## InS in P-3m1
r2SCAN+rVV10 results
calculated Kane energy at the minimum direct band gap: 2.47 eV

## MgV<sub>2</sub>N<sub>3</sub> in P6<sub>3</sub>/mmc
r2SCAN results
product of bulk resistivity and electron mean free path: 15.2 10⁻¹⁶ Ω m²
best-axis resistivity scaling figure of merit ρ<sub>0</sub> × λ: 13.5 10⁻¹⁶ Ω m²
resistivity scaling figure of merit ρ<sub>0</sub> × λ (worst axis): 20.6 10⁻¹⁶ Ω m²
majority-minus-minority spin polarisation of the current: -40 %